Calculations on the Be₅Au/Si(110) metal-semiconductor junction with r2SCAN yield an interface energy E_int of 0.96 J/m².
With r2SCAN, we obtain for the ScIn₃/AlN(10-10) metal-semiconductor junction an interface energy E_int of 1.76 J/m².
Calculations on Sc2Sb on 3C-SiC(001) with r2SCAN yield an interface energy E_int of 0.89 J/m².
With r2SCAN, we obtain for the LaTe/Si(110) metal-semiconductor junction an interface energy E_int of 0.93 J/m².
Calculations on AuCu3 on SiGe(110) with r2SCAN yield an interface energy E_int of 0.83 J/m².
Calculations on the NbPt₂/GaN(0001) metal-semiconductor junction with r2SCAN yield an interface energy E_int of 1.44 J/m².
Calculations on the Pt₂Ga₃/AlN(0001) metal-semiconductor junction with r2SCAN yield an interface energy E_int of 1.89 J/m².
Calculations on the AgZn/6H-SiC(000-1) metal-semiconductor junction with r2SCAN yield an interface energy E_int of 1.70 J/m².
Calculations on Zr5Si3 on CdZnTe2(001) with r2SCAN yield an interface energy E_int of 0.35 J/m².
Calculations on the TaS₂/GaN(0001) metal-semiconductor junction with r2SCAN yield an interface energy E_int of 0.85 J/m².
Calculations on the Ni₂Ge/InGaP₂(110) metal-semiconductor junction with r2SCAN yield an interface energy E_int of 0.84 J/m².
With r2SCAN, we obtain for the TaNi₂/ZnO(000-1) metal-semiconductor junction an interface energy E_int of -0.69 J/m².